Simulation summary

La3YO6 (space group No. 148) was studied in GW (G0W0 from r2SCAN), where its theoretical minimum vertical gap between the valence and conduction bands equals 5.78 eV, its theoretical Eg (with SOC) equals 5.77 eV and its theoretical spin-orbit-corrected direct band-gap energy equals 5.77 eV.
Within DFT-HSE06, CeMnInCl6 (space group No. 163) is found to have a theoretical minimum vertical gap between the valence and conduction bands of 4.00 eV.
Ag2HgSnSe2S2 (space group No. 5) was studied in GW (G0W0 from HSE06), where its theoretical minimum vertical gap between the valence and conduction bands equals 1.10 eV, its theoretical Eg (with SOC) equals 1.09 eV and its theoretical spin-orbit-corrected direct band-gap energy equals 1.09 eV.
monoclinic SrCrO4 (r²SCAN-relaxed geometry) was studied in G0W0 from PBE, where its theoretical minimum vertical gap between the valence and conduction bands equals 5.08 eV.
Within GW (G0W0 from r2SCAN), Zr2TiPd4Sb4 (space group No. 121) is found to have a theoretical minimum vertical gap between the valence and conduction bands of 1.00 eV, a theoretical Eg (with SOC) of 0.72 eV and a theoretical spin-orbit-corrected direct band-gap energy of 0.96 eV.
Within G0W0 from HSE06, half-Heusler DyNiSb (r²SCAN-relaxed geometry) (remark: 4f levels left out) is found to have a theoretical minimum vertical gap between the valence and conduction bands of 1.57 eV.
Y2CoFeO6 (space group No. 12) was studied in DFT-HSE06, where its theoretical minimum vertical gap between the valence and conduction bands equals 3.46 eV.
Ba3InRh2O9 (space group P63/mmc) was studied in DFT-HSE06, where its theoretical minimum vertical gap between the valence and conduction bands equals 0.97 eV.
Ca3V2O3S4 (space group P63) was studied in DFT-HSE06, where its theoretical minimum vertical gap between the valence and conduction bands equals 1.92 eV.
Within GW (G0W0 from r2SCAN), kesterite-type Cu2ZnSiSe4 is found to have a theoretical minimum vertical gap between the valence and conduction bands of 1.96 eV, a theoretical Eg (with SOC) of 1.93 eV and a theoretical spin-orbit-corrected direct band-gap energy of 1.93 eV. Experiment gives Cu2ZnSiSe4 (wurtz-stannite, Pmn21) a smallest direct gap of 2.35 eV (300 K) and a band gap of 2.2 eV (300 K, indirect).
Sr5NbN4F2 (space group No. 38) was studied in DFT-HSE06, where its theoretical minimum vertical gap between the valence and conduction bands equals 1.34 eV.
Within DFT-HSE06, Dy3FeGaS7 (space group No. 173) (remark: 4f levels left out) is found to have a theoretical minimum vertical gap between the valence and conduction bands of 2.79 eV.